Computed values

1. Al₂LuLaO₆ [P-3m1]: DFT-r2SCAN directional harmonic mean hole mass ⟨1/m_h*⟩⁻¹ 2.057 mₑ
2. GaMnCu₂Te₄ [I-4], -0.8% biaxial strain in the (001) plane: PET-OMat-S (machine-learned potential) cell volume per atom 27.7 A^3/atom
3. BiSrSbO₆ [P312]: PBE+D3 average electron effective mass 0.41 mₑ
4. BiPtRhLi [F-43m], at 6 GPa: DFT-PBE mean carrier speed at the Fermi energy 2.965 10⁵ m/s
5. TlBPAs [R3m], on the lattice of InBPAs: DFT-PBEsol calculated E_g 0.00 eV
6. W3MoSi8 [C2/m], at 2.5 GPa: DFT-PBEsol lattice constant a 12.35 angstrom, b-axis lattice constant 3.191 angstrom, c-axis length 8.432 angstrom, mass per unit volume 9.110 g/cm^3, average nearest-neighbour interatomic distance 2.589 angstrom, minimum distance from W to its nearest neighbors 2.600 angstrom
7. Ti4Co5Ni [P4/mmm], +0.8% uniaxial strain along [100]: EAM (force field) cell volume per atom 13.5 A^3/atom
8. V₄CN₃ [Cmmm]: BLYP calculated E_g 0.00 eV